Compound  Space group  Functional  Result
SrAl2SnO6  I-42m  LDA  electron effective mass 0.34 mₑ
GaAlSb2  R3m  PET-OMat-S (machine-learned potential)  frequency of the lowest Γ-point optical mode (negative values denote imaginary frequencies) 47.78 cm^-1